When Ti2RuNiSi2 in R-3m, no. 166 is calculated with PET-OMat-S (machine-learned potential), the lowest optical phonon at the zone centre (negative if imaginary) is 136.7 cm⁻¹.